{"formula": "WSe₂/H-WSTe heterobilayer (AbA CbC stacking, Janus layer Te–W–S, all listed bottom to top)", "case": "sites labeled bottom to top, uppercase for anions and lowercase for cations, strained to the same lattice parameter", "xc": "rev-vdW-DF2", "remark": "not checked against measurements", "energy of the valence band top measured from the vacuum level above [eV]": -6.014, "conduction band edge E_c relative to the vacuum level on the upper side [eV]": -5.093}
{"formula": "Mo(110) slab with a p(2×1) array of O adatoms in threefold-coordinated hollows (½ monolayer)", "case": "O atom (bonded to C and Hf; one of 2 alike) of intact adsorbed Hf(OMe)4, adsorption density 0.89 nm⁻²", "xc": "r²SCAN ΔSCF on r²SCAN+rVV10 geometries", "remark": "not checked against measurements", "initial-state part of the O 1s shift (relative to O bonded to C and Hf in gaseous Hf(OMe)4, after adding the adsorbate-free surface's work function) [eV]": 1.09}
{"formula": "a 5-layer stack of WS2 in AbA BcB AbA BcB CaC stacking", "case": "sites lettered from the bottom, anions in capitals", "xc": "DFT (LDA)", "remark": "not checked against measurements", "distance between neighboring atomic planes at the interface of layers 1 and 2 from the bottom [angstrom]": 2.936, "distance between neighboring atomic planes at the interface of layers 2 and 3 from the bottom [angstrom]": 2.944, "distance between neighboring atomic planes at the interface of layers 3 and 4 from the bottom [angstrom]": 2.944, "distance between neighboring atomic planes at the interface of layers 4 and 5 from the bottom [angstrom]": 2.937}
{"formula": "beta-MoSi₂", "case": "P_{Si}", "xc": "DD-RSH-CAM", "remark": "a further charge may be stable; this method missed its lab check", "highest stable charge state [e]": 1, "q_min (lowest stable charge state) [e]": 0.00}
{"formula": "intermediate of the gas-phase ligand exchange Rh(CH2CHCHCH2)Cp + AlCl3 → Rh(CH2CHCHCH2)Cl + AlCpCl2", "case": "singlet, with both the reactant and the product bonds", "xc": "ωB97M-V//ωB97X-D3(BJ)", "remark": "not checked against measurements", "relative enthalpy at 298 K (vs. separated reactants) [kJ mol⁻¹]": -30.7}
{"formula": "an isolated pair of neutral Cl and Te atoms", "case": "lowest electronic state found", "xc": "scalar-relativistic r²SCAN", "E(next) − E(lowest) for the electron configurations found at R = 0.9 Å [eV]": 0.10}
{"formula": "aqueous conversion of [Ni(C3H2O4)(OH)(H2O)3]⁻ (octahedral, triplet, ligand bound by 2 carboxyl O) to [Ni(C3H2O4)(OH)(H2O)4]⁻ (octahedral, triplet, ligand bound by 1 carboxyl O)", "case": "balanced by liquid water; ligand, in any protonation state: malonate", "xc": "ωB97M-V/SMD//B3LYP-D4 with no outer waters", "remark": "not checked against measurements", "ΔG⦵ at 25 °C [kJ mol⁻¹]": 12.7}
{"formula": "gas-phase dissociation GaPhCl2 → GaCl2 + Ph", "xc": "ωB97M-V//ωB97X-D3(BJ)", "remark": "not checked against measurements", "BDE at 0 K [eV]": 3.68}
{"formula": "dried amorphous SiO₂ surface with strained, exposed Si and a free OH density of 1.4 nm⁻²", "case": "surface Si atom (bonded to H and 3 O; 1.4 Å below the adsorbate-free surface's top heavy atom) beside reacted SiH2I2 (split into HI2Si (on O) and H (on Si)), adsorption density 0.69 nm⁻²", "xc": "PBEsol ΔSCF on r²SCAN+rVV10 geometries", "remark": "its lab check passed, but had no case like this; one small patch, and a learned potential made the glass; the surface is metastable, as it has a lower form; other products may be lower", "Si 2p3/2 binding energy (referenced to the vacuum level of the adsorbate-free surface, calibrated to one measured line) [eV]": 108.27, "Si 2p3/2 core-level shift with respect to the substrate line [eV]": -0.30}
{"formula": "splitting of surface-bound NH into hydrogen and nitrogen adatoms on the (111) face of iridium already carrying 5.8 NH per square nanometer", "case": "surface cell area 1.03 nm²", "xc": "RPBE//rev-vdW-DF2", "remark": "not checked against measurements", "reaction energy for separately adsorbed reactants and products [eV]": 0.00}
{"formula": "isolated Fe⁰–La⁰ atom pair", "case": "different orbitals for different spins, lowest state found", "xc": "scalar-relativistic r²SCAN", "spin-squared expectation value ⟨S²⟩ at 0.3 Å": 3.76, "spin-squared expectation value ⟨S²⟩ at 0.35 Å": 0.75, "spin-squared expectation value ⟨S²⟩ at 0.4 Å": 0.75, "spin-squared expectation value ⟨S²⟩ at 0.45 Å": 3.76, "spin-squared expectation value ⟨S²⟩ at 0.5 Å": 3.76, "spin-squared expectation value ⟨S²⟩ at 0.6 Å": 0.76}
{"formula": "the reaction CH2CHCHCH* + O* → CH2CHCCH* + OH* on Ru(10-15)", "xc": "RPBE//rev-vdW-DF2", "remark": "not checked against measurements", "reaction energy for separately adsorbed reactants and products [eV]": -0.10}
{"formula": "InGaZnO₄ in the amorphous phase", "case": "O atom (bonded to 3 In and 1 Zn; 3.08 Å from the defect) at an O vacancy (charge 0; the missing O was bonded to 2 In and 2 Zn; nearest metals In at 1.4 Å, Zn at 1.8 Å, In at 2.4 Å, Zn at 2.8 Å and In at 3.8 Å)", "xc": "LAK on r²SCAN geometries", "remark": "such values missed their lab check; a learned potential made the glass", "NQCC C_Q for ¹⁷O [MHz]": -2.03}
{"formula": "gaseous Ir(cod)Cp", "case": "cod: 1,5-cyclooctadiene", "xc": "ωB97M-V//PBE0-D3(BJ)", "ground-state spin multiplicity": 1}
{"formula": "gas-phase dissociation RuCpH → RuH + Cp", "xc": "PBE0-D3(BJ)//ωB97X-D3(BJ)", "remark": "not checked against measurements", "BDE at 0 K [eV]": 3.60}
{"formula": "the gas-phase dissociative ionization e⁻ + MoCpCl(CO)3 → MoCpCl(CO)2 + CO⁺ + 2 e⁻", "xc": "ωB97M-V//ωB97X-D3(BJ)", "remark": "not checked against measurements; a ground state's spin is unsure", "thermochemical onset at 0 K [eV]": 15.37}
{"formula": "gaseous Si(SiMe3)Cl2", "case": "name: dichloro(trimethylsilyl)silicon", "xc": "binary-encounter-Bethe (BEB) theory on Hartree-Fock orbitals with an ωB97M-V threshold", "remark": "not checked against measurements", "Maxwellian electron-impact ionization rate coefficient at T_e = 2 eV [m³/s]": 6.6e-16, "Maxwellian electron-impact ionization rate coefficient at T_e = 3 eV [m³/s]": 4.6e-15, "Maxwellian electron-impact ionization rate coefficient at T_e = 5 eV [m³/s]": 2.9e-14, "Maxwellian electron-impact ionization rate coefficient at T_e = 10 eV [m³/s]": 1.5e-13}
{"formula": "aqueous Si(OH)₃-N(CH₃)₂ + HF + H₃O⁺ reaction (Si–N cleavage, SiCN cluster model)", "case": "associative reaction path, 1 M etchant as a preformed complex, 3 added explicit waters", "xc": "ωB97M-V/SMD//B3LYP-D4", "remark": "this method missed its lab check; the change with temperature is unreliable; ωB97M-V's Si-N barriers are far below those from measured etch rates", "effective activation Gibbs energy at 80 °C (maximum rise above the lowest preceding minimum, reactants included) [kJ mol⁻¹]": 32.4, "decadic logarithm of the Eyring–Polanyi rate per bond in s⁻¹ at 80 °C with the pre-formed etchant complex at 1 mol dm⁻³": 8.1}
{"formula": "ZrO₂:La,Si (P21/c monoclinic), La on 12.5% and Si on 6.25% of cation sites, compensating vacancies on 3.12% of O sites", "case": "fully relaxed, single Zr₂₆La₄Si₂O₆₂ SQS", "xc": "r²SCAN+rVV10", "remark": "not checked against measurements", "polycrystalline bulk modulus in the Hill approximation [GPa]": 160, "isotropic aggregate shear modulus, (G_V + G_R)/2 [GPa]": 74}
{"formula": "gas-phase ion-pair formation e⁻ + GeH2(iPr) → GeH2⁻ + iPr⁺ + e⁻", "xc": "PBE0-D3(BJ)//ωB97X-D3(BJ)", "remark": "not checked against measurements", "thermochemical onset at 0 K [eV]": 8.10}
{"formula": "Si(100)-(2×1), with one Cl on each dimer atom", "case": "one impact of a neutral 5 eV Cl atom, incident along the normal, aimed at a point 0.1 Å from the highest Si atom, on a line that passes 0.75 Å from Cl 1.9 Å above the top and 0.10 Å from Si at the top, slab at 0 K", "xc": "r²SCAN molecular dynamics", "remark": "one trajectory, not a mean", "maximum depth d_max of Cl below the topmost host atom (negative above it) [angstrom]": -1.48, "closest approach d_min of the incident particle to any Cl atom [angstrom]": 1.85, "closest approach d_min of the incident particle to any Si atom [angstrom]": 1.79, "max. recoil energy (target Si atoms) [eV]": 1.68, "max. recoil energy (target Cl atoms) [eV]": 3.24}
{"formula": "second transition state in the aqueous cleavage of the Si-Si bond of SiH2F-SiH3 (a cluster model of silicon) by HF", "case": "3 further explicit waters, etchant at 1 mol/L, associative path; at this point: Si-Si breaks and H transfer", "xc": "B3LYP-D4/C-PCM", "d(Si–Si) for the bond to the leaving group [angstrom]": 2.971, "imag. freq. (abs. value) [cm⁻¹]": 123}
{"formula": "the gas-phase dissociative ionization e⁻ + SeEtCl → SeCl + C2H5⁺ + 2 e⁻", "xc": "r²SCAN-D4//ωB97X-D3(BJ)", "remark": "not checked against measurements", "thermochemical onset at 0 K [eV]": 10.67}
{"formula": "molecular O₂ at an interstitial site in a-In-Zn-O (In:Zn atomic ratio 5:1)", "case": "charge -2, as a peroxide ion, with O bonded to In at 2.17 Å, In at 2.30 Å, In at 2.36 Å, and O bonded to Zn at 2.13 Å, Zn at 2.14 Å, In at 2.51 Å", "xc": "DFT-r2SCAN", "remark": "a learned potential made the glass; in a larger cell the conduction band may take its electrons", "bond length d(O-O) [angstrom]": 1.475, "harmonic frequency of the defect's highest localized mode with the host clamped [cm⁻¹]": 850, "average Bader charge of those O atoms [e]": -0.71}